Co3S4 (space group I4_1/amd), substitutional Mg impurity at the Co site (6-fold site), sublattice concentration 1/12; DFT (PBEsol) (remark: doubtful: the cells may differ in a second way, such as a distortion that only some of them made, so their differences needn't come from the stated change); substitutional energy: 0.10 eV
Mg2AuZnSn2 (space group R3m), Mn substituting for Mg (4-fold site), 1 in 8; DFT (PBEsol) (remark: doubtful); substitutional energy: 1.28 eV
Ga3Al2ScAs6 (space group P31m), substitutional Mg impurity at the Al site, sublattice concentration 1/6; MACE-MPA-0 (machine-learned potential); substitutional energy: 0.34 eV
AlInPSb (space group P1), substitutional Si impurity at the Al site (site 3 of 3), sublattice concentration 1/6; DFT (PBE) (remark: doubtful); substitutional energy: 1.53 eV
MoWO4, substitutional Cr impurity at the Mo site in a sheet, sublattice concentration 1/6; AM05 (remark: doubtful); substitutional energy: 0.59 eV
TiNb3Mo2C3 (space group P3m1), Ta substituting for Ti, 1 in 4; PET-OMAD-S (machine-learned potential); substitutional energy: 0.15 eV
TiHfSe4, substitutional La impurity at the Hf site in a sheet, sublattice concentration 1/6; r2SCAN meta-GGA; substitutional energy: 0.48 eV
HfZrO4 (space group I-4m2), Ta substituting for Hf, 1 in 5; MACE-MPA-0 (machine-learned potential); substitutional energy: 2.13 eV
AuInTe2 (space group R3m), Br substituting for Te (next to 3 Au and 1 In), 1 in 14; DFT (PBEsol); substitutional energy: 0.18 eV
Ge3Si3N8 (space group P-6), substitutional C impurity at the N site (next to 3 Ge), sublattice concentration 1/16; PET-OMat-S+D3(BJ) (machine-learned potential); substitutional energy: 2.67 eV
MoN (space group P6_3/mmc), substitutional Ti impurity at the Mo site (site 1 of 2), sublattice concentration 1/16; DFT (PBE); substitutional energy: -3.04 eV
LiF, substitutional O impurity at the F site, sublattice concentration 1/16; DFT (PBE) (remark: doubtful: it includes the strain energy of another functional's geometry); substitutional energy: 4.65 eV
melilite-type ZnBa2Ge2O7, substitutional Al impurity at the Ge site, sublattice concentration 1/4; r2SCAN meta-GGA; substitutional energy: -0.94 eV
Al3Cu (space group P-3m1), substitutional Ga impurity at the Al site (next to 9 Al and 3 Cu), sublattice concentration 1/27; DFT-LDA (remark: doubtful: it includes the strain energy of another functional's geometry); substitutional energy: 0.12 eV
SnAlSrH (space group P3m1), substitutional Si impurity at the Sn site, sublattice concentration 1/9; DFT (PBEsol); substitutional energy: 0.18 eV
Nb4CN2 (space group I-4m2), substitutional P impurity at the N site (site 2 of 2), sublattice concentration 1/10; r2SCAN meta-GGA; substitutional energy: 2.88 eV
GaSc2N3 (space group Immm), substitutional O impurity at the N site (site 1 of 2), sublattice concentration 1/15; DFT (PBEsol); substitutional energy: -2.63 eV
AlInNSb (space group R3m), substitutional S impurity at the Sb site, sublattice concentration 1/7; r2SCAN meta-GGA; substitutional energy: -2.26 eV
MnSe (space group C2/m), Sb substituting for Se, under +2% of biaxial strain in the (11-20) plane, 1 in 18; BLYP (remark: doubtful: it includes the strain energy of another functional's geometry); substitutional energy: 2.57 eV
GeSi7 (space group R3m), substitutional Ga impurity at the Si site (site 6 of 7), sublattice concentration 1/28; DFT-LDA (remark: doubtful: it includes the strain energy of another functional's geometry); substitutional energy: 0.69 eV
Cd3SSe2 (space group Cm), substitutional Cl impurity at the S site (site 1 of 2), sublattice concentration 1/6; r2SCAN meta-GGA; substitutional energy: 0.69 eV
Cu2GeSe3 (space group Cm), substitutional Bi impurity at the Ge site, sublattice concentration 1/5; r2SCAN meta-GGA (remark: doubtful: it includes the strain energy of another functional's geometry); substitutional energy: 0.38 eV
AlGa2As3 (space group P6_3mc), substitutional Cd impurity at the Ga site (site 2 of 2), sublattice concentration 1/12; r2SCAN meta-GGA; substitutional energy: 1.22 eV
Mo3WS2Se6 (space group Cm), substitutional Bi impurity at the Mo site (site 1 of 3), sublattice concentration 1/6; r2SCAN+rVV10 (remark: doubtful: it includes the strain energy of another functional's geometry); substitutional energy: 5.56 eV
Nb2C (space group P-3m1), N substituting for C, 1 in 9; DFT (PBEsol) (remark: doubtful: it includes the strain energy of another functional's geometry); substitutional energy: -1.52 eV
Sn2GeSiO8 (space group P2), substitutional Sb impurity at the Ge site, sublattice concentration 1/4; MACE-MPA-0 (machine-learned potential); substitutional energy: 1.30 eV
Mo4S5Se3 (space group P3m1), Bi substituting for S (site 5 of 5), 1 in 15; r2SCAN+rVV10 (remark: doubtful: it includes the strain energy of another functional's geometry); substitutional energy: 2.64 eV
TiTaCN (space group R3m), Se substituting for C, 1 in 7; r2SCAN meta-GGA; substitutional energy: 3.48 eV
Pb2Pd (space group I4/mcm), substitutional Ga impurity at the Pb site, sublattice concentration 1/16; PET-OMAD-S (machine-learned potential); substitutional energy: -0.07 eV
Zn4TeS3 (space group P-43m), Sb substituting for Te, 1 in 4; DFT (PBE); substitutional energy: 1.95 eV
Mo4SeS3Te4, substitutional W impurity at the Mo site (next to 2 S, 1 Se and 3 Te) in a sheet, sublattice concentration 1/16; r2SCAN meta-GGA (remark: doubtful: it includes the strain energy of another functional's geometry); substitutional energy: 0.46 eV
NbTaLi2O6 (space group R3), substitutional Zn impurity at the Li site (site 1 of 2), sublattice concentration 1/8; PET-OMat-S (machine-learned potential); substitutional energy: 2.04 eV